Computed values

La$_{2}$TiAu$_{4}$O$_{2}$ (I4/mmm) was studied in r2SCAN, where its formation energy equals -1.7 eV/atom.
TaGaC (P4/nmm) was studied in r2SCAN, where its formation energy equals -0.2 eV/atom.